Formula; Space group; System; Method; Result
Y2RhIrW2O12; Pc; -; r2SCAN; "shear modulus 83 GPa; Young's modulus 216 GPa"
Sr2MgCdSb2Te; R3m; (01-18) surface; r2SCAN+rVV10; surface energy 0.6 J/m2
ScTi4N6; Cmcm; -; r2SCAN; volume 10 Å³/atom
KU2Pt4; Immm; -; r2SCAN; "density 13.30 g/cm³; energy above competing phases 194 meV/atom; cohesive energy 5.56 eV/atom; states at Fermi level 0.87 per eV per atom"